DFT results

TiSiO4 [P2]
functional: r2SCAN meta-GGA
remark: doubtful: it includes the strain energy of another functional's geometry
formation enthalpy: -3.11 eV per atom